Computed values

| crystal | symmetry | theory | result |
|---|---|---|---|
| CaRhAuGa2 | P4/nmm | DFT (r2SCAN) | permittivity at 633 nm (ε1) -9.7; permittivity at 633 nm (ε2) 15 |
| ScZr₄N₄ | I4/m, tetragonal | DFT (r2SCAN) | mean Bader charge (Sc) 1.47 e; mean Bader charge (Zr) 1.63 e; mean Bader charge (N) -2.00 e |
| Nb12Rh3Ir | Pmmm | DFT (r2SCAN) | reflectance (450 nm) 65 %; reflectance (550 nm) 67 %; reflectance (633 nm) 65 %; reflectance (650 nm) 66 % |
| WMo₅Rh₆ | Cmmm, orthorhombic | DFT (r2SCAN) | colour CIELAB (L*) 85; colour CIELAB (a*) 0.00; colour CIELAB (b*) 0.00; colour CIELAB (C*) 0.00 |
| Y₃Co₂Ag | P4/mmm, tetragonal | DFT (r2SCAN) | bulk modulus 73 GPa |
| Cu₅ZnIn₂ | P4/mmm, tetragonal | DFT (r2SCAN) | computed band gap 0.00 eV |
| Sr₃LaMnCrO₈ | Amm2, orthorhombic | r2SCAN+U shifted to the HSE06 gap | onset of direct absorption at 1 per μm 3.99 eV; computed onset above band gap 1.29 eV; onset of direct absorption at 10 per μm 4.21 eV; direct absorption at 589 nm 0.00 per μm; efficiency of an ideal solar cell 0.5 μm thick by direct absorption 0.0 % |
| Ti2AlSi3 | Amm2 | DFT (r2SCAN) | formation energy -0.55 eV per atom |
| CaRh₂Ga₂ | I4/mmm, tetragonal | DFT (r2SCAN) | nearest neighbours (Rh–Ga) 2.44 Å; nearest neighbours (Ca–Rh) 3.27 Å |
| BaY₂MnS₅ | I4/mcm, tetragonal | DFT (r2SCAN) | electron density of states mass 0.60 m_e; effective density of conduction states at 300 K 1.2e+19 per cm³; distance to the next conduction band of its spin 0.37 eV; hole mass 2.5 m_e; hole density of states mass 5.5 m_e; effective density of valence states at 300 K 3.2e+20 per cm³ |
| AgTiO(PO₄) (silver titanyl phosphate) | Pna2₁, orthorhombic | DFT (r2SCAN) | nearest neighbours (P–O) 1.53 Å; nearest neighbours (Ti–O) 1.74 Å; nearest neighbours (Ag–O) 2.30 Å |
| C10H15N3O8 | P1 | DFT (r2SCAN) | r2SCAN gap without the coupling 4.70 eV |